{"formula": "quartz (silicon dioxide)", "sg": "No. 154", "case": "Ga incorporated on the Si sublattice complexed with Na at an interstitial site, charge +1, spin 1/2, about C1 symmetry, nucleus: Na with 6 O at 2.18 to 2.58 Å, part of the defect, 3.47 Å from the atom with the most spin", "xc": "PBEsol on HSE06 geometries", "remark": "HSE06, which gave the structure, may spread the hole too far; the isotropic part lacks core polarization", "²³Na isotropic hyperfine coupling constant [MHz]": -0.13, "anisotropic ²³Na hyperfine constant b (A∥ = a + 2b) [MHz]": 0.30}
{"formula": "MgO", "sg": "Fm-3m", "case": "Na on Mg's site next to Ti on Mg's site, charge 0, spin 1/2, about Cs symmetry, nucleus: Na with 6 O at 2.19 to 2.24 Å, part of the defect, 2.97 Å from the atom with the most spin", "xc": "DFT-HSE06", "remark": "the isotropic part lacks core polarization", "²³Na isotropic hyperfine coupling constant [MHz]": -0.18, "anisotropic ²³Na hyperfine constant b (A∥ = a + 2b) [MHz]": 0.81}